crystal & space group & method & remark & formation energy [eV/atom] \\
\hline
CuAl3 & Pm-3m & DFT (PBE) & - & 0.0 \\
Pt$_3$VS$_8$ & P2/m & SevenNet-l3i5 (machine-learned potential) & doubtful: it includes the strain energy of another functional's geometry & -0.4 \\